According to DFT (r2SCAN), Ca2S3Sr (P-3m1, #164) has a lowest optical phonon at the zone centre (negative if imaginary) of 105.5 cm⁻¹, a mean lattice thermal conductivity at 300 K of 9.025 W/(m K), a lattice thermal conductivity across the c axis at 300 K of 9.936 W/(m K), a lattice thermal conductivity along the c axis at 300 K of 7.204 W/(m K) and a mean lattice thermal conductivity at 300 K with a single isotope of each element of 9.310 W/(m K).
At the MEAM (force field) level, CoMnNi4 (Pmm2, #25) (at 20 GPa) shows a lowest optical phonon at the zone centre (negative if imaginary) of 117.7 cm⁻¹.